DFT results

With transition-state theory on optB88-vdW//r2SCAN+rVV10, we obtain for the reaction N-H* + MoO2Cl2 → N-MoO2Cl* + HCl at a full inhibitor layer of butanethiol (bound by BuSH + NH2* → C4H9S* + NH3; 3.4 per nm²), less one molecule per cell, on (2×1)-reconstructed Si(100) with each dimer capped by one NH2 and one H (NH2 groups all on the same side of the row) (supercell area 1.18 nm², p_gas = 10 Pa) (remark: not checked against measurements; an unconfirmed saddle; with estimated vibrations) an Arrhenius activation energy of the reaction from the adsorbed state at 400 °C of 1.27 eV, a log10 of the rate constant from the adsorbed state in s⁻¹ at 400 °C of 3.7 and a lg of the reactive collision probability at the surface at 400 °C of -4.8. With transition-state theory on rev-vdW-DF2//r2SCAN+rVV10, we obtain for the reaction MoH2(C5H5)* + H2 → MoH3* + CpH on hydroxylated monoclinic ZrO2(-111), with 4.5 bridging OH per nm², carrying the product of O-H* + MoCp2H2 → O-MoH2(C5H5)* + CpH (supercell area 1.33 nm², p_gas = 10 Pa) (remark: not checked against measurements; the saddle covers only part of the step) an Arrhenius activation energy of the reaction from the adsorbed state at 250 °C of 0.53 eV, a log10 of the rate constant from the adsorbed state in s⁻¹ at 250 °C of 5.3, a log10(k_rev/s⁻¹) at 250 °C of 10.5 and a lg of the reactive collision probability at the surface at 250 °C of -14.0. Calculations on the reaction [C4H9S]* + Ru(EtCp)2 → EtCp* + [C4H9S]Ru(EtCp) (Ru(EtCp)2 = bis(ethylcyclopentadienyl)ruthenium) at a full inhibitor layer of butanethiol (bound by BuSH + OH* → C4H9S* + H2O; 5.8 per nm²), less one molecule per cell, on hydroxylated hexagonal La2O3(0001), with 10.0 OH per nm² (1.20 nm² cell, gas at 10 Pa) with transition-state theory on HSE06-D3(BJ)//r2SCAN+rVV10 (remark: not checked against measurements; from a constrained structure, not a true saddle; other bonds change too; the slab has a lower form; the surface has many forms, and lower ones may exist; with estimated vibrations) yield an Arrhenius activation energy of the reaction from the adsorbed state at 250 °C of 6.32 eV, a log10 of the rate constant from the adsorbed state in s⁻¹ at 250 °C of -48.1 and a lg of the reactive collision probability at the surface at 250 °C of -59.8. With transition-state theory on rev-vdW-DF2//r2SCAN+rVV10, we obtain for the reaction Hf(MeCp)2Me2 → C14H19Hf* + H* (by C-H scission; Hf(MeCp)2Me2 = dimethylbis(methylcyclopentadienyl)hafnium) at a full inhibitor layer of aniline (bound by aniline → C6H6N* + ½ H2; 2.7 per nm²), less one molecule per cell, on bare W(110) slab (supercell area 1.48 nm², p_gas = 10 Pa) (remark: not checked against measurements; with estimated vibrations) an Arrhenius activation energy of the reaction from the adsorbed state at 250 °C of 0.18 eV, a log10 of the rate constant from the adsorbed state in s⁻¹ at 250 °C of 9.6, a log10(k_rev/s⁻¹) at 250 °C of 3.9 and a lg of the reactive collision probability at the surface at 250 °C of -0.3. With transition-state theory on rev-vdW-DF2//r2SCAN+rVV10, we obtain for the reaction Hf(NMe2)4 → C8H23HfN4* + H* (by C-H scission; Hf(NMe2)4 = tetrakis(dimethylamido)hafnium) at a full inhibitor layer of butanethiol (bound by BuSH → C4H9S* + ½ H2; 5.9 per nm²), less one molecule per cell, on bare Cu(100) slab (supercell area 1.01 nm², p_gas = 10 Pa) (remark: not checked against measurements; a higher saddle may lie on the way; the reference layer relaxed to a lower form; with estimated vibrations) an Arrhenius activation energy of the reaction from the adsorbed state at 250 °C of 2.91 eV, a log10 of the rate constant from the adsorbed state in s⁻¹ at 250 °C of -18.1 and a lg of the reactive collision probability at the surface at 250 °C of -32.4. With transition-state theory on optB88-vdW//r2SCAN+rVV10, we obtain for the reaction CCTBA → Co2(CO)5(C6H10)* + CO* (CCTBA = dicobalt hexacarbonyl tert-butylacetylene) at a full inhibitor layer of aniline (bound by aniline → C6H6N* + ½ H2; 4.5 per nm²) on bare (100) face of TiN (supercell area 1.78 nm², p_gas = 10 Pa) (remark: not checked against measurements; from a constrained structure, not a true saddle; with estimated vibrations) an Arrhenius activation energy of the reaction from the adsorbed state at 250 °C of 5.17 eV, a log10 of the rate constant from the adsorbed state in s⁻¹ at 250 °C of -36.9 and a lg of the reactive collision probability at the surface at 250 °C of -49.0. With transition-state theory on ωB97M-V//r2SCAN+rVV10, we obtain for the reaction [C2H2N3]* + HfCp(NMe2)3 → NMe2* + [C2H2N3]Hf(C5H5)(NMe2)2* (HfCp(NMe2)3 = (cyclopentadienyl)tris(dimethylamido)hafnium) at a full inhibitor layer of 1,2,4-triazole (bound by triazole + OH* → C2H2N3* + H2O; 4.2 per nm²) on OH-terminated amorphous HfO2 (6.7 OH nm⁻²) (supercell area 1.19 nm², p_gas = 10 Pa) (remark: not checked against measurements; an unconfirmed saddle; one patch of a glass that a learned potential made; with estimated vibrations) an Arrhenius activation energy of the reaction from the adsorbed state at 250 °C of 2.00 eV, a log10 of the rate constant from the adsorbed state in s⁻¹ at 250 °C of -6.1, a log10(k_rev/s⁻¹) at 250 °C of -1.4 and a log10 of the forward turnover frequency in s⁻¹ at 250 °C, neglecting the reverse reaction of -15.9. With transition-state theory on r2SCAN+rVV10, we obtain for the reaction Ru(EtCp)2 → C14H17Ru* + H* (by C-H scission; Ru(EtCp)2 = bis(ethylcyclopentadienyl)ruthenium) at a full inhibitor layer of butanal (bound by butanal → C4H7O* + ½ H2; 6.1 per nm²), less one molecule per cell, on bare Co(0001) slab (supercell area 1.47 nm², p_gas = 10 Pa) (remark: not checked against measurements; the reference layer relaxed to a lower form; with estimated vibrations) an Arrhenius activation energy of the reaction from the adsorbed state at 250 °C of 1.36 eV and a log10 of the rate constant from the adsorbed state in s⁻¹ at 250 °C of 0.0. With transition-state theory on HSE06-D3(BJ)//r2SCAN+rVV10, we obtain for the reaction Ru(dmbd)(CO)3 → Ru(dmbd)(CO)2* + CO (Ru(dmbd)(CO)3 = tricarbonyl(2,3-dimethylbutadiene)ruthenium) on H-covered Si0.5Ge0.5(100)-(2×1) in which both atoms of every dimer carry one H each (supercell area 1.22 nm², p_gas = 10 Pa) (remark: r2SCAN+rVV10 missed its lab check on sticking probabilities; one random arrangement of the alloy; with estimated vibrations) an Arrhenius activation energy of the reaction from the adsorbed state at 250 °C of 1.64 eV, a log10 of the rate constant from the adsorbed state in s⁻¹ at 250 °C of -2.0, a log10(k_rev/s⁻¹) at 250 °C of 3.9 and a lg of the reactive collision probability at the surface at 250 °C of -14.1. With transition-state theory on HSE06-D3(BJ)//r2SCAN+rVV10, we obtain for the reaction O-H* + Si(nPr)(OMe)3 → O-Si(nPr)(OMe)2* + MeOH (Si(nPr)(OMe)3 = trimethoxy(propyl)silane) on β-Si3N4(0001) with 6.0 × 10¹⁴ cm⁻² OH and 6.0 × 10¹⁴ cm⁻² NH (supercell area 1.50 nm², p_gas = 10 Pa) (remark: r2SCAN+rVV10 missed its lab check on sticking probabilities; a lower path may exist; the slab has a lower form) an Arrhenius activation energy of the reaction from the adsorbed state at 250 °C of 1.16 eV, a log10 of the rate constant from the adsorbed state in s⁻¹ at 250 °C of 0.4, a log10(k_rev/s⁻¹) at 250 °C of 1.1 and a lg of the reactive collision probability at the surface at 250 °C of -9.9. With transition-state theory on ωB97M-V//r2SCAN+rVV10, we obtain for the reaction [C6H5O]* + HfCl4 → Cl* + [C6H5O]HfCl3 at a full inhibitor layer of phenol (bound by phenol + OH* → C6H5O* + H2O; 4.1 per nm²) on OH-terminated amorphous SiO2 (4.1 OH nm⁻²) (supercell area 1.45 nm², p_gas = 10 Pa) (remark: not checked against measurements; one patch of a glass that a learned potential made; the slab has a lower form; with estimated vibrations) an Arrhenius activation energy of the reaction from the adsorbed state at 250 °C of 2.09 eV, a log10 of the rate constant from the adsorbed state in s⁻¹ at 250 °C of -8.5, a log10(k_rev/s⁻¹) at 250 °C of -1.3, a log10 of the desorption rate constant of the gaseous product in s⁻¹ at 250 °C of 12.5 and a lg of the reactive collision probability at the surface at 250 °C of -19.9. Calculations on the reaction Ru(tmm)(CO)3 → Ru(tmm)(CO)2* + CO* (Ru(tmm)(CO)3 = tricarbonyl(trimethylenemethane)ruthenium) at a full inhibitor layer of FC6H4NH2 (bound by FC6H4NH2 → C6H5NF* + ½ H2; 2.5 per nm²), less one molecule per cell, on bare Ru(0001) slab (supercell area 1.57 nm², p_gas = 10 Pa) with transition-state theory on optB88-vdW//r2SCAN+rVV10 (remark: not checked against measurements; from a constrained structure, not a true saddle; the top may be a constrained point on the way into the layer; with estimated vibrations) yield an Arrhenius activation energy of the reaction from the adsorbed state at 250 °C of 0.11 eV, a log10 of the rate constant from the adsorbed state in s⁻¹ at 250 °C of 12.4, a log10(k_rev/s⁻¹) at 250 °C of -11.5 and a lg of the reactive collision probability at the surface at 250 °C of -3.1.